{"compound": "tetragonal CoCs3O4", "space_group": "I-42m", "method": "r2SCAN+U", "total magnetic moment per atom [μB per atom]": 0.00}
{"compound": "monoclinic Co2Gd4Mg3", "space_group": "P2/m", "method": "r²SCAN", "total magnetic moment per atom [μB per atom]": 3.23}
{"compound": "monoclinic Cs2Se3Sn", "space_group": "C2/m", "method": "PBE", "total magnetic moment per atom [μB per atom]": 0.00}
{"compound": "monoclinic O5Sn2W", "space_group": "C2/m", "method": "r²SCAN", "total magnetic moment per atom [μB per atom]": 0.00}
{"compound": "tetragonal PbSe3Tl4", "space_group": "I4/mcm", "method": "PBE", "total magnetic moment per atom [μB per atom]": 0.00}
{"compound": "orthorhombic Si2Zr", "space_group": "Pnma", "method": "PBE", "total magnetic moment per atom [μB per atom]": 0.00}
{"compound": "orthorhombic NiP2Ti2", "space_group": "Pmc2_1", "method": "PBEsol", "total magnetic moment per atom [μB per atom]": 0.00}
{"compound": "rhombohedral In3KS4", "space_group": "R-3m", "method": "r²SCAN", "total magnetic moment per atom [μB per atom]": 0.00}
{"compound": "tetragonal BCaLiN2", "space_group": "P4/nmm", "method": "r2SCAN+rVV10", "total magnetic moment per atom [μB per atom]": 0.00}
{"compound": "tetragonal BiFO", "space_group": "P4/mmm", "method": "PBE", "total magnetic moment per atom [μB per atom]": 0.00}
{"compound": "orthorhombic Mn2RhSe4", "space_group": "Imma", "method": "r2SCAN+rVV10", "total magnetic moment per atom [μB per atom]": 0.00}
{"compound": "CuCd2InSe4", "space_group": "I-42m", "method": "r²SCAN", "total magnetic moment per atom [μB per atom]": 0.00}